- tetragonal Mg14CoAlO16 (P4/mmm): r2SCAN+U shifted to the HSE06 gap static refractive index n(0) 1.75, optical permittivity ε_opt 3.07, n(589 nm) 1.77, Δn(λ → ∞) 0.005, Δn(589 nm) 0.006, absorption threshold for vertical transitions at α = 1 μm⁻¹ 5.05 eV